First-principles data

An In atom (bonded to 5 O at 2.06 to 2.30 Å) in a-InGaZnO₄ model prepared by cooling at 3 K/ps (no defects, quench #2) was studied in HSE06 on r2SCAN geometries (remark: such values missed their lab check, which had only other elements; a learned potential made the glass), where its quadrupole coupling C_Q of ¹¹⁵In equals -296 MHz.
Within LAK on r2SCAN geometries, an In atom (bonded to 6 O; 3.91 Å from the defect) at interstitial H (charge -1; as a hydroxyl; nearest metals Zn at 2.5 Å, In at 2.6 Å, In at 2.7 Å, In at 3.4 Å and In at 3.6 Å) in a-InGaZnO (In:Ga:Zn = 10:1:1) (remark: such values missed their lab check, which had only other elements; a learned potential made the glass; it may ionize in a larger cell; metals trap two of the electrons, and in HSE06 such forms are almost never as stable as charge +1; includes a lasting rearrangement of the glass) is found to have a quadrupole coupling C_Q of ¹¹⁵In of -238 MHz.
An In atom (bonded to 6 O at 2.11 to 2.46 Å) in a-InGaZnO (In:Ga:Zn = 4:1:1) (no defects, quench #3) was studied in r²SCAN (remark: such values missed their lab check, which had only other elements; a learned potential made the glass), where its quadrupole coupling C_Q of ¹¹⁵In equals 262 MHz and its field-gradient asymmetry η equals 0.41.
An In atom (with a share of the trapped electrons; neighbours O at 2.17, 2.25, 2.26, 2.28 and 2.42 Å; nearest metal In at 3.11 Å; 3.41 Å from the defect) at interstitial H (charge -1; as a hydroxyl; nearest metals In at 2.5 Å, In at 2.5 Å, In at 2.8 Å, In at 3.0 Å and In at 3.1 Å) in amorphous In-Ga oxide (In:Ga = 3:1) was studied in LAK on r2SCAN geometries (remark: such values missed their lab check, which had only other elements; a learned potential made the glass; it may ionize in a larger cell; metals trap two of the electrons, and in HSE06 such forms are almost never as stable as charge +1; includes a lasting rearrangement of the glass), where its quadrupole coupling C_Q of ¹¹⁵In equals -179 MHz and its field-gradient asymmetry η equals 0.74.
An In atom (bonded to 5 O; 3.67 Å from the defect) at interstitial H (charge -1; as H on metal; nearest metals Zn at 1.5 Å, Ga at 2.1 Å, In at 2.6 Å, In at 3.2 Å and Ga at 3.5 Å) in a-InGaZnO (In:Ga:Zn = 2:1:1) was studied in r²SCAN (remark: such values missed their lab check, which had only other elements; a learned potential made the glass; usually not the lowest form at this charge; the sign means little, as η is near 1), where its quadrupole coupling C_Q of ¹¹⁵In equals 164 MHz and its field-gradient asymmetry η equals 0.98.
Within HSE06 on r2SCAN geometries, an In atom (bonded to 5 O; 3.61 Å from the defect) at an O vacancy holding one H (charge +1; as H on metal; the missing O was bonded to 2 In, 1 Ga and 1 Zn; nearest metals Ga at 1.9 Å, In at 2.4 Å, In at 2.5 Å, Zn at 2.6 Å and In at 3.4 Å) in a-InGaZnO (In:Ga:Zn = 3:1:1) (remark: such values missed their lab check, which had only other elements; a learned potential made the glass) is found to have a quadrupole coupling C_Q of ¹¹⁵In of 163 MHz.
Within LAK on r2SCAN geometries, an In atom (neighbours O at 2.08, 2.10, 2.20, 2.21, 2.26 and 2.38 Å; nearest metal Zn at 3.11 Å; 2.81 Å from the defect) at interstitial H (charge +1; as a hydroxyl; nearest metals Ga at 2.4 Å, In at 2.6 Å, In at 2.6 Å, Zn at 2.7 Å and In at 2.8 Å) in a-InGaZnO (In:Ga:Zn = 3:1:2) (remark: such values missed their lab check, which had only other elements; a learned potential made the glass) is found to have a quadrupole coupling C_Q of ¹¹⁵In of 211 MHz and a field-gradient asymmetry η of 0.27.
An In atom (bonded to 5 O; 3.64 Å from the defect) at an O vacancy holding one H (charge -1; as H on metal; the missing O was bonded to 3 In; nearest metals In at 1.4 Å, In at 2.1 Å, In at 2.3 Å, Zn at 2.9 Å and Zn at 3.3 Å) in a-InGaZnO (In:Ga:Zn = 4:2:3) was studied in LAK on r2SCAN geometries (remark: such values missed their lab check, which had only other elements; a learned potential made the glass; it may ionize in a larger cell; metals trap two of the electrons, and in HSE06 such forms are almost never as stable as charge +1), where its quadrupole coupling C_Q of ¹¹⁵In equals -162 MHz.